clean TiN (100) facet, reaction Ru(acac)2(CO)2 → C12H13O6Ru* + H* (by C-H scission, with the H going to the surface's N; Ru(acac)2(CO)2 = bis(acetylacetonato)dicarbonylruthenium) at a full inhibitor layer of aniline (bound by aniline → C6H6N* + ½ H2; 4.5 per nm²), less one molecule per cell,, 1.78 nm² cell | r2SCAN+rVV10 (remark: an unconfirmed saddle) | Bader charge of the reacting Ti atom at the transition state 1.90 e | Bader charge of the reacting N atom at the transition state -1.71 e | Bader charge of the reacting C atom at the transition state -0.42 e | Bader charge of the reacting H atom at the transition state 0.36 e
bare W(110), reaction [C4H9S]* + LaCp3 → C5H5* + [C4H9S]La(C5H5)2 (LaCp3 = tris(cyclopentadienyl)lanthanum) at a full inhibitor layer of butanethiol (bound by BuSH → C4H9S* + ½ H2; 6.1 per nm²), less one molecule per cell,, 1.48 nm² cell, gas at 10 Pa | transition-state theory on r2SCAN+rVV10 (remark: not checked against measurements; from a constrained structure, not a true saddle; the reference layer relaxed to a lower form; with estimated vibrations) | log10 of the prefactor of the reaction from the adsorbed state in s⁻¹ (250 °C) 11.0 | log10 of the rate constant of the reaction from the adsorbed state in s⁻¹ (250 °C) -30.6
a-HfO₂ slab with 6.7 surface OH per nm², reaction Hf(NMe2)4 → HfC8H24N4(H)* (in which the surface's O-H bond parts, with what it took from the surface in brackets; Hf(NMe2)4 = tetrakis(dimethylamido)hafnium) at a full inhibitor layer of dichlorodimethylsilane (bound by SiMe2Cl2 + H* → SiC2H6Cl* + HCl; 3.3 per nm²), less one molecule per cell,, 1.19 nm² cell | r2SCAN+rVV10 (remark: one patch of a glass that a learned potential made) | reacting N-H distance at the transition state 1.30 Å | reacting O-H distance at the transition state 1.24 Å
a-SiO₂ slab with 4.1 surface OH per nm², reaction Mo(CO)6 → Mo(CO)5* + CO at a full inhibitor layer of (dimethylamino)dimethyl(octyl)silane (bound by SiMe2(nOct)(NMe2) + H* → SiC10H23* + C2H7N; 2.8 per nm²), less one molecule per cell,, 1.45 nm² cell | optB88-vdW//r2SCAN+rVV10 (remark: not checked against measurements; one patch of a glass that a learned potential made; the reference layer relaxed to a lower form; the slab has a lower form) | transition-state energy (relative to the separated reactants) 0.79 eV | activation barrier (from the adsorbed state) 1.54 eV | shift of the transition-state energy by the inhibitor (inhibited less uninhibited surface, each at its best site) 0.65 eV | reaction energy (from the separated reactants to the adsorbed products) 0.17 eV | reaction energy (from the separated reactants to the separated products) 0.41 eV
pristine Ru(0001), bis(ethylcyclopentadienyl)ruthenium adsorbed on a full inhibitor layer of (dimethylamino)dimethyl(octyl)silane (bound by SiMe2(nOct)(NMe2) → SiC12H28N* + ½ H2; 1.9 per nm²), less one molecule per cell,, 1.57 nm² cell, gas at 10 Pa | transition-state theory on rev-vdW-DF2//r2SCAN+rVV10 (remark: not checked against measurements; the reference layer relaxed to a lower form; with estimated vibrations) | log10 of the equilibrium fractional coverage by the intact molecule, ignoring reactions (250 °C) -4.0
pristine Cu(111), bis(ethylcyclopentadienyl)ruthenium adsorbed on a full inhibitor layer of p-toluidine (bound by toluidine → C7H8N* + ½ H2; 4.0 per nm²), 1.48 nm² cell, gas at 10 Pa | transition-state theory on optB88-vdW//r2SCAN+rVV10 (remark: not checked against measurements; with estimated vibrations) | log10 of the equilibrium fractional coverage by the intact molecule, ignoring reactions (250 °C) -7.3